First-principles data

## N3 Sc2 Y1 (#71), 8 GPa
r²SCAN results
lowest optical phonon at the zone centre (negative if imaginary): 197.8 cm⁻¹

## ordered Nb0.5Ta0.5 (#123)
AM05 results
lowest optical phonon at the zone centre (negative if imaginary): 120.4 cm⁻¹

## ScInN2 (P-6m2)
GGA-PBEsol results
lowest optical phonon at the zone centre (negative if imaginary): 164.9 cm⁻¹

## Si8 Ti3 W4 Zr1 (#6)
MACE-MPA-0 (machine-learned potential) results
remark: doubtful: it relaxed to a cell whose proportions differ from the given one's by over 8%
lowest optical phonon at the zone centre (negative if imaginary): 76.52 cm⁻¹